1. half-Heusler MgPtSb (F-43m), +1% biaxial strain in the (110) plane, other dimensions held: DFT-PBEsol near-Fermi-level density of states (DOS, window half-width ≈ 0.2 eV) 0.423 states/eV per atom, mean magnitude of the group velocity on the Fermi surface 7.796 10⁵ m/s, strain energy 2.987 meV/atom, average in-plane stress (σxx + σyy)/2 (tensile > 0) 2.187 GPa
2. AuGa (Pnma): DFT (LDA) (remark: doubtful: it includes the strain energy of another functional's geometry) formation energy -0.3 eV atom⁻¹